Computed values

compound & space group & case & method & remark & result \\
\hline
TaWMo2N4 & P2/m & neutral Ta vacancy, 32-atom cell & r2SCAN & - & mean radial shift ⟨Δr⟩ of the defect's first neighbours (negative if inward) 0.004 Å; max. displacement of host atoms 0.135 Å \\
WMoTe4 & P-6m2, No. 187 & neutral tellurium antisite on the molybdenum site, 24 atoms/cell & rVV10 & - & mean radial shift ⟨Δr⟩ of the defect's first neighbours (negative if inward) 0.300 Å; max. displacement of host atoms 0.685 Å \\
RuCuAl4 & R-3m, No. 166 & neutral missing ruthenium atom, 24 atoms/cell & PBE & - & mean radial shift ⟨Δr⟩ of the defect's first neighbours (negative if inward) 0.011 Å; max. displacement of host atoms 0.023 Å \\
Zr2HfTiO8 & Immm, No. 71 & neutral missing oxygen atom (next to 1 Hf and 2 Zr), 36 atoms/cell & PBEsol & - & mean radial shift ⟨Δr⟩ of the defect's first neighbours (negative if inward) 0.002 Å; max. displacement of host atoms 0.073 Å \\
orthorhombic yttrium nickelate perovskite & - & neutral missing yttrium atom, 40 atoms/cell & PBE & - & mean radial shift ⟨Δr⟩ of the defect's first neighbours (negative if inward) 0.130 Å; max. displacement of host atoms 0.213 Å \\
LiAg3 & P63/mmc, No. 194 & neutral missing silver atom, 24 atoms/cell & PBEsol & - & mean radial shift ⟨Δr⟩ of the defect's first neighbours (negative if inward) -0.026 Å; max. displacement of host atoms 0.057 Å \\
Y2GeI2 & R-3m, No. 166 & neutral missing germanium atom, 35 atoms/cell & PBE+D3(BJ) & - & mean radial shift ⟨Δr⟩ of the defect's first neighbours (negative if inward) 0.041 Å; max. displacement of host atoms 0.058 Å \\
YSc4In2N7 & Cm & neutral Y-on-Sc antisite (site 4 of 4), 28-atom cell & PBEsol & - & mean radial shift ⟨Δr⟩ of the defect's first neighbours (negative if inward) 0.067 Å; max. displacement of host atoms 0.079 Å \\
HfZr4C2N3 & Cm, No. 8 & neutral missing nitrogen atom (site 3 of 3), 30 atoms/cell & PBE & - & mean radial shift ⟨Δr⟩ of the defect's first neighbours (negative if inward) 0.070 Å; max. displacement of host atoms 0.081 Å \\
TiMoSe4 & P-6m2, No. 187 & neutral missing titanium atom, 24 atoms/cell & PBE+D3(BJ) & - & mean radial shift ⟨Δr⟩ of the defect's first neighbours (negative if inward) -0.013 Å; max. displacement of host atoms 0.054 Å \\
Ga4TeSeS2 & P3m1, No. 156 & neutral missing gallium atom (site 3 of 4), 32 atoms/cell & PBE+D3(BJ) & - & mean radial shift ⟨Δr⟩ of the defect's first neighbours (negative if inward) 0.042 Å; max. displacement of host atoms 0.655 Å \\
PtGa & P213 & neutral Ga-on-Pt antisite, 32-atom cell & PBE & doubtful: the result may have an error that comes from the set-up or the analysis & mean radial shift ⟨Δr⟩ of the defect's first neighbours (negative if inward) 0.015 Å \\
NbMoCN & P3m1, No. 156 & neutral missing niobium atom, 36 atoms/cell & PBEsol & - & mean radial shift ⟨Δr⟩ of the defect's first neighbours (negative if inward) 0.059 Å; max. displacement of host atoms 0.087 Å \\
LaAlRu & Imma & neutral Ru vacancy, under +2.25% of biaxial strain in the (001) plane (on the ordered crystal's own axes), 24-atom cell & PBE & - & mean radial shift ⟨Δr⟩ of the defect's first neighbours (negative if inward) 0.051 Å; max. displacement of host atoms 0.215 Å \\
HfTiTe4 & P-3m1, No. 164 & neutral titanium antisite on the tellurium site (next to 3 Hf), 24 atoms/cell & PBE+D3(BJ) & - & mean radial shift ⟨Δr⟩ of the defect's first neighbours (negative if inward) -0.154 Å; max. displacement of host atoms 0.213 Å \\
Pd5InAs & P4/mmm, No. 123 & neutral indium antisite on the arsenic site, 28 atoms/cell & PBE & - & mean radial shift ⟨Δr⟩ of the defect's first neighbours (negative if inward) 0.106 Å; max. displacement of host atoms 0.108 Å \\
Ga4SeS3 & Pm & neutral Ga vacancy (site 4 of 4), 32-atom cell & PBEsol & - & mean radial shift ⟨Δr⟩ of the defect's first neighbours (negative if inward) 0.025 Å; max. displacement of host atoms 0.849 Å \\
SnMgO2 & P21/m & neutral Sn vacancy, 32-atom cell & PBEsol & - & mean radial shift ⟨Δr⟩ of the defect's first neighbours (negative if inward) 0.215 Å; max. displacement of host atoms 0.631 Å \\
rubidium hexachloroplumbate(IV) (Rb2PbCl6) & Fm-3m, No. 225 & neutral missing rubidium atom, 36 atoms/cell & r2SCAN & - & mean radial shift ⟨Δr⟩ of the defect's first neighbours (negative if inward) 0.079 Å; max. displacement of host atoms 0.079 Å \\
HgBa2CuO4 & P4/mmm, No. 123 & neutral missing mercury atom, 32 atoms/cell & PBEsol & - & mean radial shift ⟨Δr⟩ of the defect's first neighbours (negative if inward) 0.638 Å; max. displacement of host atoms 0.638 Å \\
Sc3Al2N5 & C2/m, No. 12 & neutral aluminum antisite on the scandium site (site 1 of 2), 30 atoms/cell & PBEsol & - & mean radial shift ⟨Δr⟩ of the defect's first neighbours (negative if inward) -0.069 Å; max. displacement of host atoms 0.080 Å \\
GaAl4Sb5 & R3m, No. 160 & neutral missing gallium atom, 40 atoms/cell & PBEsol & - & mean radial shift ⟨Δr⟩ of the defect's first neighbours (negative if inward) -0.297 Å; max. displacement of host atoms 0.431 Å \\
Hg2SSe & P3m1, No. 156 & neutral missing mercury atom (next to 1 S and 3 Se), 36 atoms/cell & PBE & - & mean radial shift ⟨Δr⟩ of the defect's first neighbours (negative if inward) -0.239 Å; max. displacement of host atoms 0.265 Å \\
Al12P9Sb2As & Cm, No. 8 & neutral phosphorus antisite on the aluminum site (site 8 of 8), 24 atoms/cell & r2SCAN & - & mean radial shift ⟨Δr⟩ of the defect's first neighbours (negative if inward) 0.047 Å; max. displacement of host atoms 0.137 Å \\